DFT results

## Si(111) covered by 1 ML F (one per top Si atom), etch step (*Si)3SiF + H(g) → (*Si)2SiHF + *Si• (H• breaking the Si-Si back bond), 1.15 nm^2 surface supercell
r²SCAN+rVV10 results
zero-point correction to the adsorption energy before reaction: 0.03 eV